crystal & case & functional & remark & shift of the top interface's electron barrier from the stoichiometric interface's [eV] \\
\hline
ferroelectric Pca2_1 Hf$_{0.5}$Zr$_{0.5}$O$_{2}$(001) film sandwiched between W(110) electrodes under short-circuit conditions & 8 cation planes thick, ordered alloy, bcc W strained to fit the film, abrupt single-domain model, polarization counted from cubic fluorite, with W in place of all the outermost cations and 1 O added for each outermost cation at its top interface, polarized away from the top interface & PBEsol on r²SCAN+rVV10 geometries & not checked against measurements; the film became distorted at an interface & 0.60 \\
ferroelectric Pca2_1 Hf$_{0.5}$Zr$_{0.5}$O$_{2}$(001) film sandwiched between Mo(110) electrodes under short-circuit conditions & ordered-alloy slab of 8 cation planes, bcc Mo strained to fit the slab, abrupt single-domain approximation, all terminating cations at the upper interface exchanged for Y with 1/2 O taken out there for each, upward polarization with respect to cubic fluorite & PBEsol on r²SCAN+rVV10 geometries & not checked against measurements & -0.46 \\
Al(111)/wz-Al$_{0.67}$Sc$_{0.33}$N(0001)/Al(111) heterostructure under short-circuit conditions & 8 cation planes thick, ordered alloy with zigzag chains of the rarer cation, fcc Al strained to fit the film, abrupt single-domain model, with 1/3 H added for each outermost cation at its top interface, polarized away from the top interface & PBEsol on r²SCAN+rVV10 geometries & not checked against measurements; an electrode reconstructed; an electrode reconstructed in the reference capacitor & 0.04 \\
a shorted capacitor of wurtzite Al0.67Sc0.33N (0001) between Pt(111) electrodes & 8 cation planes thick, ordered alloy with zigzag chains of the rarer cation, fcc Pt strained to fit the film, abrupt single-domain model, with Al in place of all the outermost cations at its top interface, polarized toward the top interface & r²SCAN+rVV10 & not checked against measurements & -0.30 \\
short-circuited SrRuO$_{3}$/PbTiO$_{3}$/SrRuO$_{3}$ (001) capacitor with a tetragonal P4mm film and RuO$_{2}$-terminated electrodes & 17 cation planes thick, ending in PbO, cubic perovskite SrRuO3 strained to fit the film, abrupt single-domain model, with Ba in place of all the outermost cations at its top interface, polarized toward the top interface & LDA on r²SCAN+rVV10 geometries & not checked against measurements; carriers spilled into the film in r2SCAN+rVV10, so barriers and fields reflect a pinned band edge, not the interface; a band edge is near the Fermi level in r2SCAN+rVV10, so carriers may spill into the film in the reference capacitor & -0.13 \\
ferroelectric Pca2_1 Hf$_{0.5}$Zr$_{0.5}$O$_{2}$(111) film sandwiched between Ru(0001) electrodes under short-circuit conditions & 6 cation planes thick, ordered alloy, hcp Ru strained to fit the film, abrupt single-domain model, polarization counted from cubic fluorite, with Ta in place of all the outermost cations and 1/2 O added for each outermost cation at its top interface, polarized away from the top interface & r²SCAN+rVV10 & not checked against measurements & -0.62 \\
short-circuited SrRuO$_{3}$/BaTiO$_{3}$/SrRuO$_{3}$ (001) capacitor with a tetragonal P4mm film and SrO-terminated electrodes & 17 cation planes thick, ending in TiO2, cubic perovskite SrRuO3 strained to fit the film, abrupt single-domain model, with Zr in place of all the outermost cations at its top interface, polarized toward the top interface & LDA on r²SCAN+rVV10 geometries & not checked against measurements & 0.18 \\
a shorted capacitor of wurtzite Al0.67Sc0.33N (0001) between Ti-ended TiN(111) electrodes & 8 cation planes thick, ordered alloy with zigzag chains of the rarer cation, rock-salt TiN strained to fit the film, abrupt single-domain model, with 1/3 N removed for each outermost cation at its top interface, polarized toward the top interface & r²SCAN+rVV10 & not checked against measurements; the electrode is strained by up to 5.6% & -1.18 \\